First-principles data

crystal & symmetry & system & method & average distance between the defect Si atom and 4 neighboring O atoms [Å] & net integrated spin magnetization [Bohr magnetons] \\
\hline
wurtzite zinc(II) oxide & P63mc, No. 186 & substitutional silver on the zinc site complexed with substitutional silicon on the zinc site, charge +1, C1 symmetry & r²SCAN & 1.656 & 0 \\